DFT results

According to PBEsol on r2SCAN geometries, manganese diffusion via vacancies in ZrN (zirconium nitride) [Fm-3m] (on N's site, paired with a vacancy of N) (remark: the same calculation in r2SCAN missed its lab check) has a diffusion activation energy at constant vacancy concentration of 2.37 eV.
According to HSE06 on r2SCAN geometries, a Ga atom (bonded to 4 O at 1.78 to 1.92 Å) in low-density amorphous InGaZnO4 (5.53 g/cm³) (defect-free, quenched sample 4) (remark: such values missed their lab check; a learned potential made the glass) has a ⁷¹Ga C_Q of -27.8 MHz.
According to r2SCAN+rVV10, a free-standing (100) slab of polar orthorhombic (Pca21) Hf0.5Zr0.5O2 with 6 cation layers (polar axis c, Hf and Zr in alternate planes, with 2 HCl taken up on each face per 26 Å² cell) (remark: not checked against measurements) has a mean bond length of Cl bound to 1 cation (at the polarization's negative face) of 2.53 Å, a mean Bader charge of Cl bound to 1 cation (at the polarization's negative face) of -0.68 e, a mean bond distance from Cl to its 2 nearest-neighbor cations at the surface the polarization points away from of 2.66 Å, a mean net atomic charge from Bader analysis for chlorine bonded to 2 cations on the face at the negative end of the polarisation of -0.66 e, a mean bond distance from O to its 3 nearest-neighbor cations at the surface the polarization points away from of 2.10 Å and a mean net atomic charge from Bader analysis for oxygen bonded to 3 cations on the face at the negative end of the polarisation of -1.31 e.
According to r2SCAN-D4/SMD//B3LYP-D4, the aqueous cleavage of the In-N bond of In(OH)2(H2O)-NH2 (a cluster model of InN) by HCl (3 further explicit waters, etchant at 1 mol/L, its parts already together, a path on which the metal first binds the new group) (remark: this method missed its lab check; the change with temperature is unreliable; the metal has fewer neighbors than in many solids, so may react far more easily than its film; the metal may hold too few waters; ωB97M-V's barriers on metals are below measured ones) has a log10 of the reaction rate per bond in 1/s from the Eyring equation at 80 °C with the preassociated etchant complex at 1 M of 5.8.